First-principles data

formula	space group	method	result
C$_{10}$H$_{8}$ClMnN$_{3}$O$_{2}$	P$\bar{1}$	r2SCAN+rVV10	effective electron mass along a direction 16° from [010] 1.8 m_0; electron mass in a direction 19° away from the perpendicular to the b–c plane 5.0 m_0; electron effective mass in a direction tilted 6 degrees from the perpendicular to the ab plane 20 m_0
Ba-Sr-Pd compound Ba$_{3}$SrPd	Pm$\bar{3}$m	r2SCAN meta-GGA	λ$_{dip}$ (reflectance) 480 nm; dip reflectance 31 %
AcScNpO$_{6}$ (actinium scandium neptunium oxide)	P$\bar{3}$1c	r2SCAN meta-GGA	minimum neptunium–oxygen bond distance d$_{min}$ 2.06 Å; minimum scandium–oxygen bond distance d$_{min}$ 2.11 Å; minimum actinium–oxygen bond distance d$_{min}$ 2.55 Å
LaAu$_{4}$Al$_{8}$Si (lanthanum gold aluminum silicide)	P4mm	r2SCAN meta-GGA	La 5d PDOS at E$_{F}$ (states/eV/La atom) 0.59; La 4f PDOS at E$_{F}$ (states/eV/La atom) 0.12; Au 5d PDOS at E$_{F}$ (states/eV/Au atom) 0.045; Al 3p PDOS at E$_{F}$ (states/eV/Al atom) 0.23; Si 3p PDOS at E$_{F}$ (states/eV/Si atom) 0.20